Crystal  System  Method  Remark  ¹⁷O quadrupolar coupling constant C_Q [MHz]  Asymmetry η$_Q$ of the quadrupole coupling tensor
amorphous indium gallium zinc oxide with an atomic ratio of In:Ga:Zn = 4:2:3  O atom (bonded to 3 In and 1 Zn; 3.89 Å from the defect) at an O vacancy holding one H (charge +1; as H on metal; the missing O was bonded to 3 In and 1 Zn; nearest metals In at 2.1 Å, In at 2.3 Å, Zn at 2.4 Å, In at 2.7 Å and Zn at 3.1 Å)  DFT (r2SCAN)  such values missed their lab check; a learned potential made the glass  -1.16  0.82
amorphous In-Ga-Zn oxide (In:Ga:Zn = 5:1:3)  O atom (bonded to 3 In; 2.93 Å from the defect) at interstitial H (charge -1; as a hydroxyl; nearest metals Zn at 2.6 Å, In at 2.6 Å, Zn at 3.0 Å, In at 3.0 Å and In at 3.2 Å)  DFT (r2SCAN)  such values missed their lab check; a learned potential made the glass; it may ionize in a larger cell; metals trap two of the electrons, and in HSE06 such forms are almost never as stable as charge +1; includes a lasting rearrangement of the glass  3.99  0.35